First-principles data

crystal; case; theory; remark; result
a-InGaZnO (In:Ga:Zn = 1:1:2); "In atom (neighbours O at 2.07, 2.10, 2.13, 2.14 and 2.36 Å; nearest metal Ga at 3.13 Å; 4.28 Å from the defect) at an O vacancy (charge +1; the missing O was bonded to 1 In, 1 Ga and 2 Zn; nearest metals Zn at 1.8 Å, In at 2.0 Å, Zn at 2.3 Å, Ga at 2.5 Å and Zn at 3.2 Å)"; HSE06 on r2SCAN geometries; "a learned potential made the glass; it may ionize in a larger cell; this form is never the stable one in HSE06"; "net s spin on the atom (in its PAW sphere) 0.003 electrons; net p spin on the atom (in its PAW sphere) 0.000 electrons; net d spin on the atom (in its PAW sphere) 0.000 electrons"
clean Mo(110); reaction MoF6 → MoF4* + F* + F*, at a gas pressure of 10 Pa, in a 1.12 nm² simulation cell; transition-state theory on optB88-vdW//r2SCAN+rVV10; "r2SCAN+rVV10 missed its lab check on sticking probabilities; an upper limit; no saddle was found"; log10 of the reaction probability per collision (250 °C) 0.0